Crystal, Symmetry, System, Theory, DOS within ~0.4 eV of EF [states/eV per atom]
MoSi2-type Ti2Pd, I4/mmm, "Re-on-Ti substitution (ReTi), 1 of 18 replaced", r2SCAN+SOC, 0.782
W4C3, I4/mmm, "neutral W vacancy (4-fold site), 35-atom cell", TASK, 0.365
Zr2AuAl2, P4/mbm, -, AM05, 0.445
monoclinic V3Mo3B4, C2, "Nb-on-vanadium substitution (Nb_V) (6-fold site), 1 of 9 replaced", rMS-RPBEl, 0.426